A Ca_{Sr} center in Al4Sr (space group #139) (1 out of 5) was studied in GGA-PBEsol, where its density of states within about 0.4 eV of the Fermi level equals 0.301 states/eV per atom.
Within GGA-PBEsol, a Cu_{Ni} center (next to 8 Ni and 4 Pt) in Ni3Pt (space group #65) (16.7% Cu-doped) is found to have a density of states within about 0.4 eV of the Fermi level of 1.414 states/eV per atom, a spin polarisation near the Fermi level of -46.31 % and a largest spin moment on one atom of 0.728 μB.
Within LAK, BaPd2NSb (space group P4mm) is found to have a density of states within about 0.4 eV of the Fermi level of 0.536 states/eV per atom.
Within PW91, B2 AlIr (remark: doubtful) is found to have a density of states within about 0.4 eV of the Fermi level of 0.270 states/eV per atom.